HISS gives a thin (11-20)-oriented layer of TiAuAl (thickness ≈ 11 Å) a calculated band gap of 0.00 eV.

PBEsol gives the (110) surface of HfRuCoAl [No. 216] (4.3 Å thick film) a work function Φ of 4.40 eV.

vdW-DF3-opt2 predicts that the (10-10) surface of Ti6CuGa2 [P-62m] (18.8 Å film) has a work function Φ of 4.34 eV.

PBEsol gives Ba8AuIn2 [No. 12] an average DOS within approximately ±0.4 eV of the Fermi level of 0.995 states/eV per atom, a modulus of rigidity (Hill average) of 9.56 GPa, a Young's modulus (Voigt–Reuss–Hill average) of 24.16 GPa, a VRH Poisson's ratio of 0.264, a longitudinal wave velocity of the polycrystalline aggregate of 2.320 km s⁻¹ and a polycrystalline shear wave velocity of 1.315 km s⁻¹.

HSE12 gives the (001) surface of Ta3W4 [No. 139] (11.3 Å thick film) an average DOS within approximately ±0.2 eV of the Fermi level of 0.522 states/eV per atom.

MS-B86bl predicts that the (100) surface of YCo2Si2 [No. 139] (5.7 Å thick film) has a calculated band gap of 0.00 eV.

OFR2 predicts that AgCuAuI4 [C2] has a calculated band gap of 0.00 eV.

r²SCAN gives a Sb_Mo center in W3MoSe4Te4 [No. 187] (1 of 4 replaced) (remark: doubtful) a net spin magnetic moment per cell of 0.129 Bohr magnetons and a maximum atom-resolved spin moment of 0.038 Bohr magnetons.

r²SCAN+rVV10 gives a Nb_Si center in Heusler MnCo2Si [No. 225] (1 of 8 replaced) a substitutional energy of 1.83 eV.

r²SCAN predicts that Mg8Pt2Bi3 [No. 65] has an average DOS within approximately ±0.4 eV of the Fermi level of 0.320 states/eV per atom.

r²SCAN+D3(BJ) gives Bi2SeSCl2 [Pmc21] a heat of formation of -0.81 eV atom⁻¹.

r²SCAN predicts that the (100) surface of YNiP2 [No. 119] (3.8 Å thick film) has an average DOS within approximately ±0.2 eV of the Fermi level of 0.423 states/eV per atom.

PBEsol+DMFT gives a Va_O (q = 0) center (site 1 of 3) in Ba3Fe3Si2TaO14 [No. 150] (46 atoms/cell) (remark: not the ground state) a maximum long-time d-shell magnetic moment in the paramagnetic phase of 4.695 Bohr magnetons and a largest instantaneous d-shell moment m_inst of 4.724 Bohr magnetons.

GW (G0W0 from r²SCAN) gives a neutral Se-on-Al antisite in InAlSe3 [Cmc21] (30-atom cell) a calculated largest eigenvalue gap in the neighborhood of the Fermi level of 0.950 eV and a calculated electronic gap between occupied and empty levels of 0.950 eV.

TASK gives a Sn_Si center in Mg2SiO4 [No. 164] (12.5% Sn substitution) a calculated largest eigenvalue gap in the neighborhood of the Fermi level of 5.631 eV and a calculated electronic gap between occupied and empty levels of 5.631 eV. Experiment gives undoped Mg2SiO4 (forsterite, Pnma) a band gap of 8.8 eV (298 K, approximate value).

LDA gives a Ge_Sn (q = 0) center in SnGe11 [No. 146] (48-atom cell, Sn-rich growth conditions) (remark: doubtful: it includes the strain energy of another functional's geometry) a formation enthalpy of -0.13 eV.

PBEsol predicts that Mg10SeSTe8 [No. 21] has a V/N of 31.3 Å³/atom.

PBEsol predicts that a Va_Nb (q = 0) center in Nb2Co3Cu [No. 166] (24 atoms/cell) has an average DOS within approximately ±0.4 eV of the Fermi level of 1.310 states/eV per atom, an electron spin polarization in an energy window around E_F of -1.49 %, a net spin magnetic moment per cell of 0.895 Bohr magnetons and a maximum atom-resolved spin moment of 0.460 Bohr magnetons.

PBEsol gives Pd2Ni [No. 12] a net magnetic moment μ of 0.48 μ_B/atom.

N12 gives a Va_P (q = 0) center in Ga2PBi [No. 122] (32-atom supercell, referenced to the pure elements) (remark: doubtful: it includes the strain energy of another functional's geometry) a formation enthalpy of 2.63 eV.

AM05 predicts that the (11-20) surface of CuCrS2 [No. 160] (6.9 Å thick film) has a net magnetic moment μ of 0.75 μ_B/atom.

TM gives LaAgZn2 [Fm-3m] an average DOS within approximately ±0.2 eV of the Fermi level of 0.419 states/eV per atom and a mean Fermi velocity ⟨v_F⟩ of 4.630 10⁵ m/s.

HSE06 gives the (11-20) surface of Mg3Pd4Al2 [No. 164] (8.7 Å thick film) a calculated band gap of 0.00 eV.

MS0 predicts that the (100) surface of LaNbPO [No. 129] (12.0 Å thick film) has an average DOS within approximately ±0.2 eV of the Fermi level of 0.363 states/eV per atom.

PBEsol gives the (10-10) surface of Sc2RuAl3 [No. 194] (13.7 Å thick film) a work function Φ of 3.57 eV.

AM05 gives the (100) surface of PdAu4Ag4 [No. 139] (8.6 Å thick film) (remark: doubtful: it includes the strain energy of another functional's geometry) a surface energy γ of 1.51 J/m².

LDA predicts that the (11-20) surface of CuGaTe2 [No. 156] (8.5 Å thick film) has an IP of 4.87 eV.

HSE06 predicts that the (001) surface of Ba4In2O [I41/amd] (22.8 Å film) has a calculated band gap of 0.00 eV.

HSE06 gives a thin (111)-oriented layer of YbTl3 (ca. 8 Å thick, outermost thallium exchanged for platinum) (remark: 4f levels left out) a calculated band gap of 0.00 eV.

HISS predicts that a P_S (q = 0) center in a sheet of YZnPS (32 atoms/cell) has a calculated electronic gap between occupied and empty levels of 1.111 eV and a net spin magnetic moment per cell of 1 Bohr magnetons.

SevenNet-l3i5 (machine-learned potential) predicts that a sheet of BiIn2Sb3Te9 [Cm] (1 layer) (remark: doubtful: it includes the strain energy of another functional's geometry) has a heat of formation of -0.19 eV atom⁻¹.

PBEsol predicts that Cs3H2F [Immm] has a heat of formation of -1.02 eV atom⁻¹.